1. Ti–I bond scission in TiI* to give Ti* and I* on Al-terminated γ-TiAl(110): rev-vdW-DF2 titanium-iodine distance in the activated complex (bond being broken) 5.29 angstrom, transition-state imaginary-mode wavenumber with immobile slab atoms, sign dropped 9 cm⁻¹, Bader charge on the adsorbate in the transition state (net) -0.20 e, ZPE correction to the forward barrier -0.01 eV
2. splitting of Ti(NH2)(HI)I2* into Ti(NH2)I2* + HI* on the mixed nitrogen/titanium-terminated TiN(100) surface: rev-vdW-DF2 (remark: the path may not begin at the reactant's pose) titanium-iodine distance in the activated complex (bond being broken) 3.46 angstrom, transition-state imaginary-mode wavenumber with immobile slab atoms, sign dropped 9 cm⁻¹, Bader charge on the adsorbate in the transition state (net) -0.31 e, ZPE correction to the forward barrier -0.01 eV